Simulation summary

formula, space group, system, method, result
Ga2PAs, Cm, "Se substituting for As, under -0.75% of biaxial strain in the (11-20) plane ({110} on the underlying cubic axes), 11.1% Se", GGA-PBEsol, "a-axis lattice constant 6.743 Å; cell parameter along the b axis 3.958 Å; c 6.745 Å; doped-site bond distance d_avg, averaged over the 4 nearest neighbours 2.518 Å; ΔV_atom/V_atom 0.501 %"
MoWS₄, -, two-dimensional structure, GGA-PBEsol, valence band maximum below the vacuum level 5.86 eV
hawleyite (CdS), -, "(110) surface, film thickness 4.2 Å", GGA-PBE, mean NN distance 2.481 Å; separation of the film's two opposite outermost atomic planes 2.441 Å; separation of the closest pair of atoms 2.481 Å
SnSi₃, "R3m, No. 160", "(112̄0) surface, slab thickness 4.0 Å, H-passivated", WC, conduction band minimum below the vacuum level 2.98 eV